DFT results

[DFT-PBEsol] In4B4As3Sb5 (space group Pmm2), +1.5% [100] uniaxial strain: density of states within about 0.4 eV of the Fermi level = 0.194 states/eV per atom, energy relative to the unstrained cell = 0.682 meV/atom, uniaxial stress, positive in tension = 0.825 GPa
[RPBE] arsenolamprite (As): density of states within about 0.4 eV of the Fermi level = 0.102 states/eV per atom
[DFT-PBE] thallium telluride (TlTe) (space group I4/mcm) (remark: doubtful): density of states within about 0.4 eV of the Fermi level = 0.251 states/eV per atom
[optB86b-vdW] Cu6B2C3O3 (space group Pmm2): density of states within about 0.4 eV of the Fermi level = 0.337 states/eV per atom
[DFT-PBEsol] Si3C2Ge (space group Pmm2), +0.8% isotropic strain within the (010) plane: density of states within about 0.4 eV of the Fermi level = 0.143 states/eV per atom
[optB88-vdW] intermetallic NbAl5 (space group P6_322) (remark: doubtful: the average over energy may be far from the value at the Fermi level itself, and can even change the other way): density of states within about 0.4 eV of the Fermi level = 0.509 states/eV per atom
[DFT-PBE] Bi5SbAs6 (space group Cm), in the unit cell of Sn5SbAs6: density of states within about 0.4 eV of the Fermi level = 0.277 states/eV per atom
[PBE+D3(BJ)] vanadium tin sulfide (VSn3S8) (space group P2/m), -1.6% [010] uniaxial strain: density of states within about 0.4 eV of the Fermi level = 0.312 states/eV per atom, spin polarisation near the Fermi level = 46.90 %, largest spin moment on one atom = 0.727 μB, energy relative to the unstrained cell = 1.969 meV/atom, uniaxial stress, positive in tension = -1.911 GPa
[optB86b-vdW] NbW3S2Se6 (space group Cm), +1.6% isotropic strain within the (001) plane (remark: doubtful: the average over energy may be far from the value at the Fermi level itself, and can even change the other way): density of states within about 0.4 eV of the Fermi level = 0.272 states/eV per atom
[DFT-PBE] Ru2Cl3Br3 (space group Pm), +0.5% biaxial strain in the (001) plane (remark: doubtful): density of states within about 0.4 eV of the Fermi level = 0.617 states/eV per atom
[revTPSS] Hf3Nb4C3N4 (space group Cm): density of states within about 0.4 eV of the Fermi level = 0.327 states/eV per atom
[DFT-PBEsol] hafnium niobium titanium silicide (HfNb5Ti4Si6) (space group Amm2), in the unit cell of HfZr5Ti4Si6: density of states within about 0.4 eV of the Fermi level = 0.911 states/eV per atom
[rev-vdW-DF2] hafnium tungsten nitride (HfWN2) (space group P-3m1): density of states within about 0.4 eV of the Fermi level = 0.270 states/eV per atom, energy relative to the C2/m order = 47.54 meV/atom
[r2SCAN+D3(BJ)] lanthanum germanide (La5Ge3) (space group P6_3/mcm): density of states within about 0.4 eV of the Fermi level = 0.873 states/eV per atom
[DFT-r2SCAN] hafnium niobium oxide (Hf3Nb2O10) (space group I4/mmm), +2.4% isotropic strain within the (001) plane (remark: doubtful: the average over energy may be far from the value at the Fermi level itself, and can even change the other way): density of states within about 0.4 eV of the Fermi level = 0.512 states/eV per atom
[DFT-PBEsol] hafnium zirconium tantalum oxide (Hf2ZrTaO8) (space group Amm2), -3% [010] uniaxial strain (remark: doubtful: the average over energy may be far from the value at the Fermi level itself, and can even change the other way): density of states within about 0.4 eV of the Fermi level = 0.323 states/eV per atom
[PW91] YCrO4 (space group I41/a): density of states within about 0.4 eV of the Fermi level = 0.354 states/eV per atom, spin polarisation near the Fermi level = 94.19 %, largest spin moment on one atom = 0.910 μB
[DFT-r2SCAN] intermetallic RuAg4 (space group P-1) (remark: not the ground state): density of states within about 0.4 eV of the Fermi level = 0.545 states/eV per atom, largest spin moment on one atom = 1.638 μB
[DFT-r2SCAN] intermetallic Ni5Cu3Al4 (space group P3m1), at 5 gigapascals: density of states within about 0.4 eV of the Fermi level = 0.459 states/eV per atom
[r2SCAN+rVV10] Pt2Mo2SeTe7 (space group Pm): density of states within about 0.4 eV of the Fermi level = 0.368 states/eV per atom
[DFT-r2SCAN] In7GaZrSe7 (space group P3m1): density of states within about 0.4 eV of the Fermi level = 0.336 states/eV per atom
[rev-vdW-DF2] Bi4SeS (space group P3m1): density of states within about 0.4 eV of the Fermi level = 0.434 states/eV per atom
[DFT-r2SCAN] beta-Ag2Te (space group P21/c), +1.5% biaxial strain in the (001) plane, other dimensions held: density of states within about 0.4 eV of the Fermi level = 0.139 states/eV per atom, energy relative to the unstrained cell = 3.878 meV/atom, mean in-plane stress, positive in tension = 1.708 GPa
[DFT (LDA)] pyrite-type PtBi2 (space group Pa-3): density of states within about 0.4 eV of the Fermi level = 0.338 states/eV per atom
[DFT (LDA)] cobalt platinum nickel silicide (CoPtNi6Si8) (space group Pm): density of states within about 0.4 eV of the Fermi level = 0.279 states/eV per atom
[DFT (LDA)] Sc3Fe2Si3 (space group Cmcm), +2.25% shear strain between [100] and [010]: density of states within about 0.4 eV of the Fermi level = 0.644 states/eV per atom, energy relative to the unstrained cell = 2.461 meV/atom, shear stress = 2.349 GPa
[r2SCAN+rVV10] W2TaSnS8 (space group P-6m2): density of states within about 0.4 eV of the Fermi level = 0.212 states/eV per atom
[optB88-vdW] CdGe2ZnSe4 (space group P4mm), at 3 gigapascals: density of states within about 0.4 eV of the Fermi level = 0.317 states/eV per atom
[PBE+D3(BJ)] titanium tin sulfide (TiSn3S8) (space group Pm), -0.8% isotropic strain within the (001) plane (remark: doubtful): density of states within about 0.4 eV of the Fermi level = 0.119 states/eV per atom
[DFT (LDA)] Si2GeSn (space group Cm), -1.2% [100] uniaxial strain: density of states within about 0.4 eV of the Fermi level = 0.126 states/eV per atom, energy relative to the unstrained cell = 1.292 meV/atom, uniaxial stress, positive in tension = -1.424 GPa
[DFT-r2SCAN] cobalt nickel silicide (CoNi4Si10) (space group Immm), -1% isotropic strain within the (100) plane: density of states within about 0.4 eV of the Fermi level = 0.179 states/eV per atom, energy relative to the unstrained cell = 2.580 meV/atom, mean in-plane stress, positive in tension = -3.231 GPa
[DFT (LDA)] niobium tungsten molybdenum sulfide (Nb2WMoS8) (space group Pmm2) (remark: doubtful: the average over energy may be far from the value at the Fermi level itself, and can even change the other way): density of states within about 0.4 eV of the Fermi level = 0.445 states/eV per atom